Computed values

| Crystal | Case | Functional | Result |
|---|---|---|---|
| P42/nmc-phase ZrO₂ whose cation sites are 6.25% La and whose O sites are 1.56% vacant, the vacancies compensating the dopant | in-plane lattice fixed to the polar phase's (111) plane at -1% biaxial strain, most stable orientation of this phase, one Zr₃₀La₂O₆₃ special quasirandom structure | r²SCAN+rVV10 | cell volume divided by the number of cation sites 34.20 Å^3; in-plane film stress, averaged over the two in-plane directions (tensile > 0) -0.3 GPa |
| layered hexagonal (held flat) Al0.75Sc0.25N with Hf on 8.33% of the cation sites and C on 8.33% of the anion sites | stress-free, one quasi-random Al32Sc12Hf4C4N44 cell | r²SCAN+rVV10 | cell volume divided by the number of cation sites 22.21 Å^3; c/a 1.264 |
| Mg/Nb co-substituted wurtzite GaN with cation-site fractions of 8.33% Mg and 4.17% Nb | no applied stress, one SQS realization with cell contents Ga₄₂Mg₄Nb₂N₄₈ | r²SCAN+rVV10 | cell volume divided by the number of cation sites 23.07 Å^3; c/a 1.620; mean internal coordinate u 0.3779 |
| wurtzite AlN with Mg on 16.7% of the cation sites and Ti on 16.7% of the cation sites | (0001) film at +3% biaxial strain, one quasi-random Al32Mg8Ti8N48 cell | r²SCAN+rVV10 | cell volume divided by the number of cation sites 22.54 Å^3; c/a 1.474; mean internal coordinate u 0.4019; in-plane film stress, averaged over the two in-plane directions (tensile > 0) 9.1 GPa |
| layered hexagonal (held flat) Al0.75Sc0.25N with Mg on 18.8% of the cation sites and compensating vacancies on 6.25% of the N sites | stress-free, one quasi-random Al27Sc12Mg9N45 cell | r²SCAN+rVV10 | cell volume divided by the number of cation sites 22.14 Å^3; c/a 1.244 |
| polar o-Hf₀.₅Zr₀.₅O₂ with 6.25% of the cations replaced by Ce | (111) growth plane, -1% biaxial strain, disorder represented by a single quasi-random Hf₁₅Zr₁₅Ce₂O₆₄ supercell | r²SCAN+rVV10 | cell volume divided by the number of cation sites 33.63 Å^3; d_polar, anion average, referenced to fluorite sites 0.284 Å; in-plane film stress, averaged over the two in-plane directions (tensile > 0) -3.7 GPa |
| layered hexagonal (held flat) GaN with Mg on 12.5% of the cation sites and Si on 12.5% of the cation sites | stress-free, one quasi-random Ga36Mg6Si6N48 cell | r²SCAN+rVV10 | cell volume divided by the number of cation sites 21.61 Å^3; c/a 1.375 |
| Y-doped polar orthorhombic ZrO₂ (Pca2₁) with Y on 6.25% of cation sites and charge-compensating vacancies on 1.56% of O sites | in-plane lattice fixed to the polar phase's (001) plane at +1% biaxial strain, most stable orientation of this phase, one Zr₃₀Y₂O₆₃ special quasirandom structure | r²SCAN+rVV10 | cell volume divided by the number of cation sites 34.54 Å^3; in-plane film stress, averaged over the two in-plane directions (tensile > 0) 2.3 GPa |